Calculated properties

[LAK] ordered Sn0.25Si0.125Ge0.625 (space group P-42m, #111) (remark: doubtful: it includes the strain energy of another functional's geometry): alloy formation enthalpy from the P-43m parent compounds Si3Ge5 and Sn3Ge5 = 35.83 meV atom⁻¹